cadmium(II) selenide in Fm3̄m, No. 225 (+2% biaxial strain in the (001) plane) was studied in GGA-PBEsol, where its lowest ω_opt(Γ) (< 0 if imaginary) equals 66.04 cm-1.
Within r²SCAN, Cd₃ZnSe₃Te in Cm, No. 8 (+1.5% uniaxial strain along [100], other dimensions held) is found to have a lowest ω_opt(Γ) (< 0 if imaginary) of 31.66 cm-1.
Within r²SCAN, TiCuZnCd in Pmmm, No. 47 is found to have a lowest ω_opt(Γ) (< 0 if imaginary) of 44.34 cm-1.
GaCl₂I in C2/m, No. 12 (at 3 GPa) was studied in PET-OMat-S+D3(BJ) (machine-learned potential), where its lowest ω_opt(Γ) (< 0 if imaginary) equals 18.02 cm-1.
Within SevenNet-0 (machine-learned potential), TaW2VP4 in C2 is found to have a lowest ω_opt(Γ) (< 0 if imaginary) of 62.30 cm-1.
Within SevenNet-l3i5 (machine-learned potential), V₂W in C2/m, No. 12 is found to have a lowest ω_opt(Γ) (< 0 if imaginary) of 94.62 cm-1.
Within GGA-PBEsol, Mg₃Zn₄Te₇ in R3m, No. 160 is found to have a lowest ω_opt(Γ) (< 0 if imaginary) of 17.95 cm-1, a mean electronic dielectric constant ε∞ of 7.500 and a n_avg (long-wavelength limit, mean over directions) of 2.739.
MnVCo₆Ga₄ in C2/m, No. 12 was studied in SevenNet-0 (machine-learned potential), where its lowest ω_opt(Γ) (< 0 if imaginary) equals 62.03 cm-1.